Computed values

formula  case  functional  remark  shortest Sb-Cu distance from the solute [Å]  shortest Sb-Ru distance from the solute [Å]  Bader charge of the Sb solute [e]  Voronoi volume of the Sb solute [Å³]
Sb-segregated Cu(111)/Ru(0001) coincidence interface  lowest-energy site, 1 solute per 0.72 nm², 13:12 coincidence of surface cells, 16.1° rotation, Ru strained -2.7% and -2.7%  r²SCAN  an idealized interface, with no sites tried inside the Ru  2.51  2.62  0.17  13.4